Computed values

Crystal	Symmetry	System	Method	Remark	Result
SnZrBa2O6	P4/mmm, No. 123	-	PBEsol	doubtful	hole effective mass m_h* harmonically averaged over directions 1.335 mₑ
ε-Fe2N-type W2C	-	(11-20) biaxial strain, ε = +2%	r²SCAN	-	electronic density of states near the Fermi level (within about 0.2 eV) 0.571 states/eV per atom; strain energy E_s 18.41 meV/atom; average in-plane normal stress (+ tensile, − compressive) 11.41 GPa
AgPd3Sc2	P4mm, No. 99	(001) biaxial strain, ε = -1%	PBEsol	-	cell volume per atom 16.6 Å3/atom
Ga2CuLiSe2S2	C2, No. 5	-	HSE06	-	calculated min. direct gap 2.578 eV; hole effective mass m_h* harmonically averaged over directions 0.500 mₑ